First-principles data

Crystal & Symmetry & Case & Method & Remark & Result & measured \\
\hline
TiB$_{2}$/InP(110) & - & - & r2SCAN meta-GGA & - & areal energy density of the interface 2.16 J/m² & - \\
monoclinic NdNbO$_{4}$(22$\bar{1}$) covered by cubic Ag(111), lattice match 3 & - & - & r2SCAN+rVV10 with HSE06 band edges & this method failed a lab check: a barrier's change between two metals on one substrate; 4f levels left out & barrier height Φ$_{Bn}$ 1.45 eV; barrier height Φ$_{Bp}$ 3.74 eV & - \\
Sr$_{3}$Ir/a-ZrO$_{2}$ interface & - & - & r2SCAN meta-GGA & a learned potential made the glass; this method failed a lab check: effective work function on HfO₂ & effective work function (EWF) 3.52 eV & - \\
hexagonal AlN(11$\bar{2}$0) covered by orthorhombic Ir$_{2}$Si(010) & - & - & r2SCAN+rVV10 with HSE06 band edges & this method failed a lab check: a barrier's change between two metals on one substrate & barrier height Φ$_{Bn}$ 2.93 eV; barrier height Φ$_{Bp}$ 2.72 eV & - \\
rhombohedral KErS$_{2}$(10$\bar{1}$4)/cubic ZnSe(110) interface & - & - & r2SCAN+rVV10 with HSE06 band edges & 4f levels left out & valence-band offset (KErS$_{2}$ minus ZnSe) -0.361 eV; conduction-band offset (KErS$_{2}$ minus ZnSe) 0.496 eV & - \\
R-3m RbLuS2(0001) on P4/nmm BaHfN2(001) & - & - & r2SCAN+rVV10 & - & work of separation (WoS) 0.280 J/m²; d$_{min}$ (film–substrate) 2.85 angstrom; interface dipole -0.816 eV & - \\
cubic KCl(100) covered by cubic CoSi(100) & - & - & r2SCAN+rVV10 with HSE06 band edges & this method failed a lab check: a barrier's change between two metals on one substrate & barrier height Φ$_{Bn}$ 2.03 eV; barrier height Φ$_{Bp}$ 4.56 eV & - \\
rhombohedral Al$_{2}$O$_{3}$(11$\bar{2}$3) covered by orthorhombic RuAs$_{2}$(010) & - & - & r2SCAN+rVV10 & - & work of separation (WoS) 0.795 J/m²; d$_{min}$ (film–substrate) 1.84 angstrom; interface dipole 0.143 eV & - \\
monoclinic As$_{2}$Se$_{3}$(010) covered by cubic ThTe(110) & - & - & r2SCAN+rVV10 & this method failed a lab check: work of separation & work of separation (WoS) 2.48 J/m² & - \\
cubic HfO$_{2}$(111) covered by triclinic In$_{4}$Sn$_{3}$O$_{12}$(01$\bar{1}$) & - & - & r2SCAN+rVV10 & - & work of separation (WoS) 2.34 J/m²; d$_{min}$ (film–substrate) 2.04 angstrom; interface dipole -0.196 eV & - \\
In0.1875Ga0.8125N/In0.0625Ga0.9375N on GaN(0001) & - & - & HSE06 + spin-orbit coupling & - & conduction-band offset (In$_{0.0625}$Ga$_{0.9375}$N minus In$_{0.1875}$Ga$_{0.8125}$N) 0.357 eV; computed band gap of In$_{0.1875}$Ga$_{0.8125}$N 2.39 eV; computed band gap of In$_{0.0625}$Ga$_{0.9375}$N 2.96 eV & - \\
orthorhombic SrH$_{2}$(100)/cubic GaAs(110) interface & - & - & r2SCAN+rVV10 with HSE06 band edges & - & valence-band offset (SrH$_{2}$ minus GaAs) -2.08 eV; conduction-band offset (SrH$_{2}$ minus GaAs) 0.825 eV & - \\
InAl$_{2}$N$_{3}$ & Cmc2$_{1}$, no. 36 & - & HSE06 hybrid DFT & - & HSE06 Fermi surface complexity factor for electrons 1; HSE06 conduction-band effective mass in the light-mass direction 0.28 mₑ; HSE06 electron effective mass along the heaviest direction 0.30 mₑ; HSE06 minimum direct CB1–CB2 splitting near the CBM 2.37 eV; assured electron Fermi-surface complexity factor N$_{v}$*K* at the HSE06 level 1; assured DOS mass m$_{d}$* for electrons from HSE06 0.28 mₑ & - \\
Cm ScAl3N4(010) [wurtzite (11-20)] on P63/mmc MoSe2(0001) & - & - & r2SCAN+rVV10 & - & work of separation (WoS) 0.431 J/m²; d$_{min}$ (film–substrate) 3.02 angstrom; interface dipole -0.181 eV & - \\
Ga$_{0.25}$In$_{0.75}$P/AlAs on a (001) In$_{0.25}$Al$_{0.75}$As substrate & - & - & HSE06 + spin-orbit coupling & - & conduction-band offset (AlAs minus Ga0.25In0.75P) 0.247 eV; valence-band offset (Ga0.25In0.75P minus AlAs) 0.00915 eV; computed band gap of Ga0.25In0.75P 1.57 eV; computed band gap of AlAs 1.82 eV & - \\
Sn$_{0.125}$Ge$_{0.875}$/Sn$_{0.09375}$Si$_{0.90625}$ on a (001) Ge substrate & - & - & HSE06 + spin-orbit coupling & - & conduction-band offset (Sn0.09375Si0.90625 minus Sn0.125Ge0.875) -0.500 eV; valence-band offset (Sn0.125Ge0.875 minus Sn0.09375Si0.90625) 0.678 eV & - \\
hexagonal CdS(0001)A covered by hexagonal WS$_{2}$(0001) & - & - & r2SCAN+rVV10 & - & work of separation (WoS) 0.351 J/m²; d$_{min}$ (film–substrate) 3.09 angstrom; interface dipole -0.322 eV & - \\
orthorhombic Ba$_{2}$ZnAs$_{2}$(010) covered by cubic Au(110) & - & - & r2SCAN+rVV10 & this method failed a lab check: work of separation & work of separation (WoS) 1.55 J/m² & - \\
Im-3m V(111) on Fm-3m Rb2SnCl6(111) & - & - & r2SCAN+rVV10 & this method failed a lab check: work of separation & work of separation (WoS) 2.03 J/m² & - \\
wurtzite-derived Mg2SbN3 & Cmc21 & (001) surface & r2SCAN meta-GGA & may be polar & specific surface energy 1.68 J/m² & - \\
tetragonal NdOCl(001)/hexagonal MoSe$_{2}$(0001) interface & - & - & r2SCAN+rVV10 with HSE06 band edges & 4f levels left out & valence-band offset (NdOCl minus MoSe$_{2}$) -2.61 eV; conduction-band offset (NdOCl minus MoSe$_{2}$) 1.93 eV & - \\
cubic Si(111)/cubic C(111) interface & - & - & r2SCAN+rVV10 with HSE06 band edges & - & valence-band offset (Si minus C) 0.936 eV; conduction-band offset (Si minus C) -3.25 eV & C on Si: Schottky barrier for holes = 0.45 eV (298 K, mechanically exfoliated graphene contact, p-type Si, approximate), Schottky barrier for electrons = 0.54 eV (n-type Si, graphite contact, approximate) \\
P-3m1 Ag2BaS2(0001) on P63/m Sr3GaN3(0001) & - & - & r2SCAN+rVV10 with HSE06 band edges & - & valence-band offset (Ag$_{2}$BaS$_{2}$ minus Sr$_{3}$GaN$_{3}$) -0.447 eV; conduction-band offset (Ag$_{2}$BaS$_{2}$ minus Sr$_{3}$GaN$_{3}$) 0.118 eV & - \\
rhombohedral InSe(0001) covered by tetragonal TbPO$_{4}$(100) & - & - & r2SCAN+rVV10 & - & work of separation (WoS) 0.297 J/m²; d$_{min}$ (film–substrate) 3.06 angstrom; interface dipole -0.0177 eV & - \\
CoAl/GaAs(001) & - & - & r2SCAN meta-GGA & - & areal energy density of the interface 1.19 J/m² & - \\
orthorhombic BaSiO$_{3}$(001) covered by hexagonal InGaO$_{3}$(0001) & - & - & r2SCAN+rVV10 & - & work of separation (WoS) 1.18 J/m²; d$_{min}$ (film–substrate) 1.89 angstrom; interface dipole 1.30 eV & - \\
P-4m2 AlGaAs2(100) [zincblende (110)] on P4/nmm BiOBr(001), fit 2 & - & - & r2SCAN+rVV10 & - & work of separation (WoS) 0.231 J/m²; d$_{min}$ (film–substrate) 2.98 angstrom; interface dipole 0.349 eV & - \\
TaFeSi & Pnma, no. 62 & - & r2SCAN meta-GGA & - & ΔE$_{f}$ -0.53 eV/atom & - \\
Ni(001) on HfO2(111) (baddeleyite structure) & - & - & r2SCAN+rVV10 & this method failed a lab check: a work of adhesion's change between two substrates & interfacial cleavage energy 1.59 J/m²; interfacial work of adhesion (bounded above by 2γ of the metal) 1.59 J/m²; contact angle 117 degrees & - \\
interface between Cd(0001) and Sr-terminated SrHfO$_{3}$(101) (orthorhombic perovskite structure) & - & - & r2SCAN+rVV10 with HSE06 band edges & - & barrier height Φ$_{Bn}$ 2.75 eV & - \\
cubic CaS(100) covered by tetragonal NdSF(001) & - & - & r2SCAN+rVV10 & - & work of separation (WoS) 1.21 J/m²; d$_{min}$ (film–substrate) 2.68 angstrom; interface dipole 1.66 eV & - \\
hexagonal GaN(11$\bar{2}$0) covered by cubic Ag(111) & - & - & r2SCAN+rVV10 with HSE06 band edges & this method failed a lab check: a barrier's change between two metals on one substrate & barrier height Φ$_{Bn}$ 1.07 eV; barrier height Φ$_{Bp}$ 2.12 eV & Ag on GaN: Schottky barrier for electrons = 0.82 eV (I-V) \\